Calculated properties

## rhombohedral Na2Li2SrP2 in No. 166
GGA-PBEsol results
C33: 58.07 GPa
C44: 27.50 GPa
Poisson's ratio (Hill): 0.185
polycrystalline longitudinal elastic wave velocity vl: 5.613 km s⁻¹
transverse sound velocity vt of the polycrystalline aggregate: 3.489 km s⁻¹
elastic Debye temperature θD: 418.8 K

## rhombohedral HfTiSnS6 in No. 146
rVV10 results
C33: 37.94 GPa
C44: 8.88 GPa
Poisson's ratio (Hill): 0.271

## tetragonal Nb5Te4 in No. 87
GGA-PBEsol results
C33: 152.5 GPa
C44: 66.43 GPa
Poisson's ratio (Hill): 0.298
polycrystalline longitudinal elastic wave velocity vl: 4.449 km s⁻¹
transverse sound velocity vt of the polycrystalline aggregate: 2.387 km s⁻¹
elastic Debye temperature θD: 286.3 K

## Ba3Ag7In2 in R-3m
GGA-PBEsol results
C33: 96.19 GPa
C44: 21.05 GPa
Poisson's ratio (Hill): 0.354
polycrystalline longitudinal elastic wave velocity vl: 3.020 km s⁻¹
transverse sound velocity vt of the polycrystalline aggregate: 1.435 km s⁻¹
elastic Debye temperature θD: 166.0 K